Compound & Space group & Case & Functional & Density of states within about 0.4 eV of the Fermi level [states/eV per atom] \\
\hline
Cs₂HgF₅ & P4/mmm & neutral F-site vacancy (VF) (5-fold site), 32 atoms/cell & GGA-PBEsol & 0.398 \\